a-InGaZnO4 model prepared by cooling at 270 K/ps, Ga atom (bonded to 4 O at 1.83 to 1.84 Å), quenched structure 2, no defects by r2SCAN with semicore states (remark: such values missed their lab check; a learned potential made the glass; the sign means little, as η is near 1) -> C_Q (e²qQ/h) of ⁷¹Ga 14.1 MHz